## Sc2CdGa2 (space group P4/mbm, no. 127)
DFT-r2SCAN results
heat of formation: -0.59 eV/atom

## YNaPb2S4 (space group P2/m)
PET-MAD-S 1.6 (machine-learned potential) results
heat of formation: -1.39 eV/atom

## Ni4FeGa5 (space group P4/mmm, no. 123)
DFT-r2SCAN results
heat of formation: -0.28 eV/atom

## Ca3Cu2Cd2P4 (space group P-3m1, no. 164)
PET-OMAD-S (machine-learned potential) results
heat of formation: -0.74 eV/atom

## Ti3MoSi4C8 (space group R3m, no. 160)
DFT-PBEsol results
heat of formation: -0.02 eV/atom

## Ta3TiMn8Ga4 (space group Pm-3m, no. 221)
rMS-RPBEl results
remark: doubtful: it includes the strain energy of another functional's geometry
heat of formation: -0.22 eV/atom

## WSn2S5Se (space group Cm, no. 8)
TM results
remark: doubtful: it includes the strain energy of another functional's geometry
heat of formation: -0.47 eV/atom

## Cu3P2 (space group P4_2/nmc, no. 137)
DFT-PBEsol results
heat of formation: 0.01 eV/atom

## Zn3PdGa2Al3 (space group P-62m, no. 189)
PET-MAD-S 1.6 (machine-learned potential) results
heat of formation: -0.13 eV/atom

## PtTi (space group C2/m, no. 12)
PET-OMAD-S (machine-learned potential) results
heat of formation: -0.85 eV/atom

## P2-NaCoO2
mBEEF results
heat of formation: -1.70 eV/atom

## Ti5ZnTl2 (space group I4/mmm, no. 139)
DFT-r2SCAN results
heat of formation: 0.00 eV/atom

## VSn3Se8 (space group P2/m, no. 10)
DFT (LDA) results
remark: doubtful: it includes the strain energy of another functional's geometry
heat of formation: -0.36 eV/atom

## Ti2NbSn (space group P4_2/mmc, no. 131)
PET-OMat-S (machine-learned potential) results
heat of formation: -0.25 eV/atom

## VMoFe (space group P4/nmm, no. 129)
MACE-MPA-0 (machine-learned potential) results
heat of formation: -0.08 eV/atom

## VIr3 (space group I4/mmm, no. 139)
DFT-HSE06 results
heat of formation: -0.48 eV/atom

## Ba2FeF6 (space group I4/mmm, no. 139)
mBEEF results
remark: doubtful: it includes the strain energy of another functional's geometry
heat of formation: -3.57 eV/atom

## Pd2Ge3 (space group P6_3/mmc, no. 194)
PET-OMAD-S (machine-learned potential) results
heat of formation: -0.33 eV/atom

## Zr5Al3C (space group P63/mcm)
DFT-r2SCAN results
heat of formation: -0.59 eV/atom

## Pu4BiP3 (space group Pm-3m, no. 221)
rVV10 results
heat of formation: -0.96 eV/atom

## Pb7S5SeTe (space group R3m, no. 160)
DFT-r2SCAN results
heat of formation: -0.64 eV/atom

## Zn4BiSe2Cl (space group I4/mmm, no. 139)
DFT-r2SCAN results
heat of formation: -0.33 eV/atom

## BaSrPt (space group P4/nmm, no. 129)
DFT-PBEsol results
heat of formation: -0.52 eV/atom

## rock salt GeC (space group Fm-3m, no. 225)
MS2 results
remark: doubtful: it includes the strain energy of another functional's geometry
heat of formation: 1.23 eV/atom

## TaWCo2 (space group P2_1/m, no. 11)
SCAN+rVV10 results
remark: doubtful: it includes the strain energy of another functional's geometry
heat of formation: 0.05 eV/atom

## Ni3Fe (space group Pmmm, no. 47)
DFT-PBEsol results
heat of formation: -0.05 eV/atom

## Co2Ru2NiAg (space group Amm2, no. 38)
DFT-PBEsol results
heat of formation: 0.33 eV/atom

## TaMoIrRh (space group Pmmm, no. 47)
DFT-PBEsol results
heat of formation: -0.42 eV/atom

## Zr3Co2In3 (space group P-62m, no. 189)
PET-OMat-S (machine-learned potential) results
heat of formation: -0.35 eV/atom

## Ti5Mo4Ni (space group P4/mmm, no. 123)
r²SCAN+rVV10 results
heat of formation: -0.11 eV/atom

## Sr2Cu2HgO2Se2 (space group I4/mmm, no. 139)
DFT (LDA) results
heat of formation: -1.40 eV/atom

## UCu2Si2 (space group P4/nmm, no. 129)
MACE-MPA-0 (machine-learned potential) results
heat of formation: -0.25 eV/atom